DFT results

With PBE+D3, we obtain for Al1 Ga1 In1 P3 [P3m1] a formation energy of -0.42 eV per atom.

With MS2, we obtain for an ultrathin sheet of Mo1 S2 Se2 W1 (remark: doubtful: it includes the strain energy of another functional's geometry) a formation energy of -0.75 eV per atom.